Q: What does rev-vdW-DF2 give for Ru(C6H6) on Ru(10-11) (remark: this method missed its lab check)?
A: The formation energy (reference species: Ru(s), CH4(g), H2(g)) is 4.91 eV.

Q: What does RPBE//rev-vdW-DF2 give for MoH adsorbed on Mo(321) (remark: the same calculation in rev-vdW-DF2 missed its lab check)?
A: The formation energy referenced to solid molybdenum and H2 gas is -0.08 eV.

Q: What does DFT-HSE06 give for interstitial Cl in amorphous InGaZnO4 of low density (5.24 g/cm³) (at a site where it rests at charge -1 as a chloride ion, with Cl bonded to Zn at 2.31 Å, Zn at 2.36 Å, Fermi level at the conduction band minimum, against ½Cl2) (remark: a learned potential made the glass; not checked against measurements; one site in one model)?
A: The formation energy in charge state -1 is -1.59 eV.

Q: What does rev-vdW-DF2 give for CCCO on Rh(211) (remark: this method missed its lab check)?
A: The ΔEf (vs. CH4(g), H2O(g), H2(g)) is 3.78 eV.